First-principles data

YAG (Y3Al5O12) (Ia-3d), substitutional Ir impurity at the Y site (Ir(Y)) / r²SCAN / QTAIM charge of the Ir atom with the defect in the +3 charge state 2.05 e / QTAIM charge of the Ir atom with the defect in the +2 charge state 1.89 e / QTAIM charge of the Ir atom with the defect in the +1 charge state 1.70 e / QTAIM charge of the Ir atom with the defect in the -1 charge state 0.95 e / QTAIM charge of the Ir atom with the defect in the -2 charge state 0.49 e